* orthorhombic dicalcium plumbide in Pnma: HSE06 with spin-orbit coupling Eg (HSE06+SOC) 0.27 eV, E_inv (HSE06, negative for inverted bands) 0.31 eV, topological bandgap Eg,topo (HSE06) 0.00 eV
* Hg2PoSe in P2/m: HSE06 with spin-orbit coupling Eg (HSE06+SOC) 0.24 eV, E_inv (HSE06, negative for inverted bands) 0.44 eV, topological bandgap Eg,topo (HSE06) 0.00 eV
* hexagonal BiInS2 in P63/mmc: HSE06 with spin-orbit coupling Eg (HSE06+SOC) 0.09 eV, E_inv (HSE06, negative for inverted bands) -4.86 eV, topological bandgap Eg,topo (HSE06) 0.00 eV
* cubic BaPbO3 in Pm-3m: HSE06 with spin-orbit coupling Eg (HSE06+SOC) 0.00 eV, E_inv (HSE06, negative for inverted bands) 0.04 eV
* RaPbO3 in Pm-3m: HSE06 with spin-orbit coupling Eg (HSE06+SOC) 0.00 eV, E_inv (HSE06, negative for inverted bands) -0.60 eV
* cubic Pb3CdTe4 in Pm-3m: HSE06 with spin-orbit coupling Eg (HSE06+SOC) 0.00 eV
* trigonal BaPb2 in P-3m1: HSE06 with spin-orbit coupling Eg (HSE06+SOC) 0.00 eV, E_inv (HSE06, negative for inverted bands) -2.88 eV, topological bandgap Eg,topo (HSE06) 0.00 eV
* rock-salt lead polonide: HSE06 with spin-orbit coupling Eg (HSE06+SOC) 0.00 eV, E_inv (HSE06, negative for inverted bands) -0.51 eV
* trigonal SrSb4Se4 in P-3m1: HSE06 with spin-orbit coupling Eg (HSE06+SOC) 0.12 eV, E_inv (HSE06, negative for inverted bands) -0.26 eV, topological bandgap Eg,topo (HSE06) 0.00 eV